Task: estimate the DFT-HSE06 result for TaCu [Pmmn] (remark: doubtful: it includes the strain energy of another functional's geometry).
Answer: formation energy per atom 0.1 eV per atom

Task: estimate the DFT-r2SCAN result for Ti5Co [Cmmm].
Answer: calculated band gap Eg 0.0 eV

Q: What does evGW0@r2SCAN give for ordered Mg0.25Zn0.75S0.5Se0.5 [R3m] (+0.5% uniaxial strain along [0001])?
A: The calculated smallest direct gap is 3.068 eV.

Task: estimate the DFT-PBEsol result for ordered In0.4Ga0.4Al0.2N [Imm2] (remark: doubtful).
Answer: mean electronic dielectric constant ε∞ 6.940, mean phonon thermal conductivity κph at a temperature of 300 K 45.13 W m⁻¹ K⁻¹, mean phonon thermal conductivity κph at 300 K, excluding phonon-isotope scattering 46.34 W m⁻¹ K⁻¹ and n_avg (long-wavelength limit, mean over directions) 2.634

Task: estimate the RPA@r2SCAN result for YAgAuIn [I-4m2].
Answer: E_mix (ref. YAg2In and YAu2In, both Fm-3m) -13.06 meV/atom

Task: estimate the DFT-HSE06 result for SiGe2 [Imm2].
Answer: calculated smallest direct gap 1.623 eV

Task: estimate the SCAN+rVV10 result for ordered MgSn0.5Ge0.5As2 [I-4].
Answer: atomic volume 26 A^3/atom

Task: estimate the DFT-PBEsol result for Pd2Ni [I4/mmm] (+3% uniaxial strain along [001], other dimensions held) (remark: without LO-TO splitting).
Answer: top zone-centre optical mode 222 1/cm

Task: estimate the RPA@r2SCAN result for Ta2CoRu5 [I4/mmm].
Answer: E_mix (ref. TaCo3 and TaRu3, both Pm-3m) 13.74 meV/atom

Q: What does DFT-r2SCAN give for CsRb2RhF6 [R-3]?
A: The mean electronic dielectric constant ε∞ is 2.285, the n_avg (long-wavelength limit, mean over directions) is 1.512 and the birefringence Δn (ne − no) is 0.005.

Q: What does DFT-HSE06 give for TiIn3 [I4/mmm] (remark: without LO-TO splitting)?
A: The top zone-centre optical mode is 198 1/cm.

Task: estimate the optB88-vdW result for Pt5Au [P4/mmm].
Answer: formation energy per atom 0.0 eV per atom